First-principles data

With DFT (PBEsol), we obtain for Zr3TiN4 (R-3m) a ρ of 7.01 g/cm3, an energy above the lowest-energy combination of other phases of 37 meV atom⁻¹ and a D(EF) of 0.34 per eV per atom.

With DFT (r2SCAN), we obtain for Sn5Se6 (C2/m) a ρ of 5.83 g/cm3, an energy above the lowest-energy combination of other phases of 46 meV atom⁻¹, an E_coh of 3.26 eV atom⁻¹ and a D(EF) of 0.36 per eV per atom.